Calculated properties

r²SCAN with semicore states run on amorphous In-Ga-Zn oxide (In:Ga:Zn = 2:1:1), In atom (bonded to 6 O at 2.10 to 2.60 Å), defect-free, quenched sample 7 (remark: such values missed their lab check, which had only other elements; a learned potential made the glass) finished: ¹¹⁵In nuclear quadrupole coupling constant (C_Q) = 153 MHz
HSE06 on r²SCAN geometries run on a-InGaZnO (In:Ga:Zn = 4:2:3), In atom (bonded to 5 O at 2.12 to 2.16 Å) (the higher in coupling of 2 such), quenched structure 6, no defects (remark: such values missed their lab check, which had only other elements; a learned potential made the glass) finished: ¹¹⁵In nuclear quadrupole coupling constant (C_Q) = 267 MHz
HSE06 on r²SCAN geometries run on low-density amorphous InGaZnO4 (5.24 g/cm³), In atom (bonded to 4 O and 1 H; to 6 O without the defect; 2.21 Å from the defect) at an O vacancy holding two H (charge +2; as one H on metal and a hydroxyl; the missing O was bonded to 2 In and 2 Zn; nearest metals Zn at 1.9 Å, Zn at 2.0 Å, In at 2.3 Å, In at 2.7 Å and Ga at 3.5 Å) (remark: such values missed their lab check, which had only other elements; a learned potential made the glass) finished: ¹¹⁵In nuclear quadrupole coupling constant (C_Q) = 176 MHz
r2SCAN run on amorphous In-Ga-Zn oxide (In:Ga:Zn = 5:1:3), In atom (bonded to 6 O at 2.07 to 2.50 Å), defect-free, quenched sample 4 (remark: such values missed their lab check, which had only other elements; a learned potential made the glass) finished: ¹¹⁵In nuclear quadrupole coupling constant (C_Q) = -266 MHz, η (EFG) = 0.88
LAK on r²SCAN geometries run on amorphous In-Zn mixed oxide with a molar In-to-Zn ratio of 1:1, In atom (bonded to 6 O; 3.75 Å from the defect) at interstitial H (charge -1; as H on metal; nearest metals In at 1.8 Å, In at 2.0 Å, In at 2.9 Å, In at 2.9 Å and In at 3.0 Å) (remark: such values missed their lab check, which had only other elements; a learned potential made the glass; usually not the lowest form at this charge) finished: ¹¹⁵In nuclear quadrupole coupling constant (C_Q) = -131 MHz
LAK on r²SCAN geometries run on amorphous In2O3, In atom (bonded to 6 O; 2.79 Å from the defect) at interstitial H (charge +1; as a hydroxyl; nearest metals In at 2.4 Å, In at 2.4 Å, In at 2.8 Å, In at 2.9 Å and In at 3.3 Å) (remark: such values missed their lab check, which had only other elements; a learned potential made the glass) finished: ¹¹⁵In nuclear quadrupole coupling constant (C_Q) = -135 MHz
HSE06 on r²SCAN geometries run on a-InGaZnO (In:Ga:Zn = 4:1:1), In atom (bonded to 5 O at 2.10 to 2.22 Å), quenched structure 4, no defects (remark: such values missed their lab check, which had only other elements; a learned potential made the glass) finished: ¹¹⁵In nuclear quadrupole coupling constant (C_Q) = 348 MHz
HSE06 on r²SCAN geometries run on amorphous In-Ga mixed oxide with a molar In-to-Ga ratio of 3:1, In atom (bonded to 6 O; 3.70 Å from the defect) at an O vacancy (charge +2; the missing O was bonded to 3 In; nearest metals In at 2.2 Å, In at 2.3 Å, In at 2.3 Å, In at 3.6 Å and In at 3.6 Å) (remark: such values missed their lab check, which had only other elements; a learned potential made the glass) finished: ¹¹⁵In nuclear quadrupole coupling constant (C_Q) = 190 MHz